First-principles data

adsorbate-free Si(001)-(2x1), band of the wag of H bonded to two Si (mixed with the rock of SiH2 bonded to Ge and Si; wag of SiH2 bonded to Si; one mode per cell) at the reacting site after the step Si2H6(g) → Si2H5* + H* (at the two atoms of one dimer (bare Si and bare Ge)), simulation cell of 2.4 nm² by r2SCAN+rVV10 (remark: the product may have lower forms) → harmonic vibrational frequency 481 cm^-1, harmonic frequency of the deuterated isotopologue (D replacing H) 366 cm^-1